When Zr9N10 (space group P63/mmc) is calculated with DFT-r2SCAN, the density is 6.88 g/cm³, the ΔE vs. competing phases is 67 meV/atom, the E_coh per atom is 7.05 eV/atom and the electronic density of states at the Fermi level N(E_F) is 0.20 per eV per atom.

We ran DFT-r2SCAN on the (10-10) surface of YHgHf2N2 (space group P63/mmc) and found that its surface energy per unit area is 1.57 J m⁻².